Computed values

Within HLE17, Sc4AsSe3 (space group Cmmm) (+1.5% uniaxial strain along [010]) is found to have a computed band-gap energy of 0.0 eV.